Calculated properties

BEEF-vdW run on Ni2InAuSn2 [P-4m2] finished: formation enthalpy = -0.11 eV per atom
DFT (PBEsol) run on Al3BSb3As [Amm2, no. 38] finished: formation enthalpy = 0.02 eV per atom
DFT (LDA) run on Al4GeSb2Te [I-42m, no. 121] finished: formation enthalpy = -0.20 eV per atom
DFT (r2SCAN) run on Lu-Au-Sn compound LuAu4Sn [P6/mmm, no. 191] finished: formation enthalpy = -0.43 eV per atom
DFT (PBEsol) run on VCsOBr4 [C2, no. 5] finished: formation enthalpy = -1.49 eV per atom
r2SCAN+D3(BJ) run on gallium tantalum niobium oxide (Ga2TaNbO8) [P2, no. 3] (remark: doubtful: it includes the strain energy of another functional's geometry) finished: formation enthalpy = -2.66 eV per atom
hybrid DFT (HSE06) run on barium gold arsenide (Ba2AuAs) [Fm-3m, no. 225] (remark: doubtful: it includes the strain energy of another functional's geometry) finished: formation enthalpy = -1.05 eV per atom
DFT (LDA) run on SrBaSb2O4Cl2 [Amm2, no. 38] (remark: doubtful: it includes the strain energy of another functional's geometry) finished: formation enthalpy = -2.41 eV per atom
DFT (PBEsol) run on Al2S2Te [I41md, no. 109] finished: formation enthalpy = -0.86 eV per atom
hybrid DFT (HSE06) run on ordered Mo0.5W0.5Al2 [Cmmm, no. 65] finished: formation enthalpy = 0.00 eV per atom
DFT (r2SCAN) run on Mn-Fe-Pt compound MnFe2Pt [I4/mmm, no. 139] (remark: not the ground state) finished: formation enthalpy = -0.19 eV per atom
SCAN run on Ti-Pt-Al compound TiPtAl5 [P4/mmm, no. 123] finished: formation enthalpy = -0.67 eV per atom